Simulation summary

WC run on Ga2 P1 Ti6 (P6̄2m) finished: average DOS within approximately ±0.2 eV of the Fermi level = 0.860 states/eV per atom